Computed values

rev-vdW-DF2 run on dissociation of adsorbed CH3N(CH2)CH3 into adsorbed CH3N(CH)CH3 and H on Co(0001) (remark: not checked against measurements) finished: reaction energy (each species adsorbed separately) = -0.05 eV
optB88-vdW//rev-vdW-DF2 run on reaction Ni(acac)* → Ni* + acac* on Ni(111), acac: acetylacetonate (remark: this method puts whole depositions too far uphill) finished: reaction energy (each species adsorbed separately) = 0.48 eV
r2SCAN+rVV10//rev-vdW-DF2 run on reaction of adsorbed MoOCl4 with adsorbed BH2 to form adsorbed MoOCl3 and BH2Cl on Mo(321) (remark: this method puts whole depositions too far uphill) finished: reaction energy (each species adsorbed separately) = -0.10 eV
RPBE//rev-vdW-DF2 run on hexagonal MoSi2(10-11) surface reaction Si2H6(ad) + Br(ad) → SiH3SiH2(ad) + HBr(ad) (Si termination) (remark: not checked against measurements; the surface itself rearranges; a bond is so stretched that an adsorbate may be little more than its pieces) finished: reaction energy (each species adsorbed separately) = 0.64 eV
optB88-vdW//r2SCAN+rVV10 run on NH2/OH/NH-terminated amorphous Si2N2O (1.7, 3.4 and 3.4 groups/nm², respectively), reaction N-H* + Si2H6 → N-SiH2(SiH3)* + H2, surface cell area 1.18 nm² (remark: not checked against measurements; its edge-sharing tetrahedra may be unusually reactive; one patch of a glass that a learned potential made; the slab has a lower form) finished: reaction energy (from the separated reactants to the adsorbed products) = -0.51 eV, reaction energy (from the separated reactants to the separated products) = -0.54 eV
ωB97M-V//r2SCAN+rVV10 run on 2×1-reconstructed Si(100) with both atoms of each dimer terminated by one H apiece, reaction Si-H* + HfCp2Me2 → Si-Me* + HfH(C5H5)2Me (HfCp2Me2 = bis(cyclopentadienyl)dimethylhafnium), surface cell area 1.18 nm² (remark: not checked against measurements) finished: reaction energy (from the separated reactants to the adsorbed products) = -0.82 eV, reaction energy (from the separated reactants to the separated products) = -0.19 eV, desorption energy of the gaseous product = 0.63 eV
RPBE//rev-vdW-DF2 run on the reaction Al(N(CH3)2)(Cp)* → Al(N(CH3)2)* + (Cp)* on Al-terminated RuAl(100) (remark: this method puts whole depositions too far uphill) finished: reaction energy (each species adsorbed separately) = -0.01 eV
ωB97M-V//r2SCAN+rVV10 run on amorphous Si3N4 film surface with NH2 and NH site densities of 4.3 and 4.3 nm⁻², respectively, reaction EtOH → OEt* + H* (by O-H scission, opening one of the surface's Si-N bonds; EtOH = ethanol), surface cell area 1.16 nm² (remark: not checked against measurements; its edge-sharing tetrahedra may be unusually reactive; one patch of a glass that a learned potential made; the slab has a lower form) finished: reaction energy (from the separated reactants to the adsorbed products, with the surface annealed) = -1.06 eV
r2SCAN+rVV10//rev-vdW-DF2 run on the reaction Ta(NH)* → TaN* + H* on N-terminated ε-TaN(10-11) (remark: this method puts whole depositions too far uphill) finished: reaction energy (each species adsorbed separately) = -0.85 eV
RPBE//rev-vdW-DF2 run on the reaction H2O* + I* → HI* + OH* on Si-terminated tetragonal WSi2(112) (remark: not checked against measurements) finished: reaction energy (each species adsorbed separately) = 0.34 eV
optB88-vdW//rev-vdW-DF2 run on Mo(N(CH3)2)(NH2)* → Mo(NH2)* + N(CH3)2* on the Mo/N-terminated β-Mo2N(001) surface (remark: this method puts whole depositions too far uphill) finished: reaction energy (each species adsorbed separately) = 1.05 eV
rev-vdW-DF2 run on dissociation of Ti(CH3)2* into Ti(CH2)(CH3)* and H* on the Si-terminated TiSi(210) surface (lattice parameters b < c < a) (remark: this method puts whole depositions too far uphill) finished: reaction energy (each species adsorbed separately) = 0.33 eV
RPBE//rev-vdW-DF2 run on loss of one F atom from adsorbed SiF2 to the surface, forming SiF* and F*, on Si-terminated NbSi2(10-12) (remark: not checked against measurements) finished: reaction energy (each species adsorbed separately) = -0.17 eV
r2SCAN+rVV10//rev-vdW-DF2 run on CH3CH2CH2CH3* → CH3CH2CH2CH2* + H* on the Ni/Si-terminated NiSi(010) surface (lattice parameters b < a < c) (remark: not checked against measurements) finished: reaction energy (each species adsorbed separately) = -0.85 eV
optB88-vdW//rev-vdW-DF2 run on the reaction cyclo[C(C(CH2)2)CH(O)CHC(CH2)CHCH]* → cyclo[C(C(CH2)2)CH(O)CHC(CH)CHCH]* + H* on Ru(0001) (remark: not checked against measurements) finished: reaction energy (each species adsorbed separately) = 0.55 eV
RPBE//rev-vdW-DF2 run on formation of Rh(CH3CH(CH2)CH3)(PF3)2* and Al(CH3CH(CH2)CH3)2Cl* from Rh(PF3)2* and Al(CH3CH(CH2)CH3)3Cl* on the Al/Rh-terminated RhAl(110) slab (remark: this method puts whole depositions too far uphill; an adsorbate has partly split) finished: reaction energy (each species adsorbed separately) = -0.03 eV
RPBE//r2SCAN+rVV10 run on clean GaAs (110) facet, reaction Te (adatom) + As (top layer) → Te (top layer) + As (adatom) (an adatom's exchange into the top layer), 1.35 nm² supercell (remark: not checked against measurements) finished: reaction energy = 0.09 eV
optB88-vdW//rev-vdW-DF2 run on the reaction AlH(Cp)* → AlH* + (Cp)* on Al/Ir-terminated IrAl(110) (remark: this method puts whole depositions too far uphill) finished: reaction energy (each species adsorbed separately) = 0.10 eV
ωB97M-V//r2SCAN+rVV10 run on dried amorphous SiO2, with strained, exposed Si and 1.4 free OH per nm², reaction O-H* + AsH3 → O-AsH2* + H2, 1.45 nm² cell (remark: not checked against measurements; one patch of a glass that a learned potential made; the slab has a lower form) finished: reaction energy (from the separated reactants to the adsorbed products) = 0.15 eV, reaction energy (from the separated reactants to the separated products) = 0.19 eV, desorption energy of the gaseous product = 0.04 eV
optB88-vdW//rev-vdW-DF2 run on reaction CuCl* → Cu* + Cl* on Al-terminated θ-CuAl2(001) precovered with 3.4 CH3CH(CH2)CH3 per nm², supercell area of 1.46 nm² (remark: this method puts whole depositions too far uphill; the surface itself rearranges) finished: reaction energy (each species adsorbed separately) = -0.67 eV
r2SCAN+rVV10 run on (2×1)-reconstructed Ge(001) with one substitutional As opposite the first atom in the same dimer and H coverage outside the active site, reaction Cl* + H* → HCl(g) (recombinative desorption) at neighbouring atoms of two dimers in one row (Ge-Cl and Ge-H), no hydrogen adsorbed on arsenic, 2.56 nm^2 supercell (remark: not checked against measurements) finished: reaction energy (to the separated products) = 2.30 eV
r2SCAN+rVV10//rev-vdW-DF2 run on Al(CH3)3* fragmentation step giving Al(CH3)2* + CH3* on an Al3Sc(111) slab with an Al/Sc mixed termination (remark: this method puts whole depositions too far uphill) finished: reaction energy (each species adsorbed separately) = -0.42 eV
r2SCAN+rVV10 run on amorphous AlN, reaction Al-N + NH3 → Al-NH2 + H-N of one molecule with one Al-N bond, at one 1.86 Å bond picked for a low product, with the attacked Al bonded to 4 N, and the leaving N to 4 Al at angles of 94°, 101° and 139° to the bond (remark: this method missed its lab check on reaction energies; a learned potential made the glass; other bonds change too; the search is unsure in glasses with a metal; the attacked bond doesn't fully break; includes a lasting rearrangement of the glass) finished: reaction energy (from the free gas and the empty glass, negative if favourable) = -0.77 eV
RPBE//rev-vdW-DF2 run on decomposition CH3CH* → CH2CH* + H* over Si-terminated PtSi(011), indexed with b < a < c (remark: not checked against measurements) finished: reaction energy (each species adsorbed separately) = -0.67 eV
rev-vdW-DF2//r2SCAN+rVV10 run on amorphous HfO2 film surface with an areal OH density of 6.7/nm², reaction O-H* + HfCp(NMe2)3 → O-Hf(NMe2)3* + CpH (HfCp(NMe2)3 = (cyclopentadienyl)tris(dimethylamido)hafnium), surface cell area 1.19 nm² (remark: not checked against measurements; one patch of a glass that a learned potential made) finished: reaction energy (from the separated reactants to the separated products, with the surface annealed) = -0.72 eV
optB88-vdW//rev-vdW-DF2 run on loss of one H atom from adsorbed SiHCl2 to the surface, forming SiCl2* and H*, on Si-terminated NiSi2(111) (remark: not checked against measurements) finished: reaction energy (each species adsorbed separately) = 0.21 eV
r2SCAN+rVV10//rev-vdW-DF2 run on the reaction Me-amd* + NH3* → HMe-amd* + NH2* on Cu(111), HMe-amd: N,N'-dimethylacetamidine, Me-amd: N,N'-dimethylacetamidinate (remark: not checked against measurements) finished: reaction energy (each species adsorbed separately) = 0.55 eV
HSE06-D3(BJ)//r2SCAN+rVV10 run on amorphous Ta2O5 film surface with an areal OH density of 4.7/nm², reaction O-H* + MoO2Br2 → O-MoO2Br* + HBr, surface cell area 1.27 nm² (remark: not checked against measurements; one patch of a glass that a learned potential made; the product isn't quite the equation's; the slab has a lower form) finished: reaction energy (from the separated reactants to the adsorbed products) = -1.36 eV, reaction energy (from the separated reactants to the separated products) = -1.20 eV
r2SCAN+rVV10//rev-vdW-DF2 run on SiF2N(CH3)2* dissociation to SiFN(CH3)2* + F* over the Ru/Si-terminated CsCl-type RuSi(110) slab (remark: not checked against measurements) finished: reaction energy (each species adsorbed separately) = 0.97 eV
RPBE//rev-vdW-DF2 run on reaction CH2* → CH* + H* on Ir(111) precovered with 7.8 CH per nm², supercell area of 1.03 nm² (remark: not checked against measurements) finished: reaction energy (each species adsorbed separately) = -0.15 eV
RPBE//r2SCAN+rVV10 run on clean W(110), reaction PhCOOH → C7H5O2* + H* (by O-H scission; PhCOOH = benzoic acid), surface cell area 1.13 nm² (remark: not checked against measurements) finished: reaction energy (from the separated reactants to the adsorbed products, with the surface annealed) = -2.70 eV
rev-vdW-DF2 run on (CH3)2NNH2* fragmentation step giving N(CH3)2* + NH2* on a TiN(100) slab with an N/Ti mixed termination (remark: not checked against measurements) finished: reaction energy (each species adsorbed separately) = -1.31 eV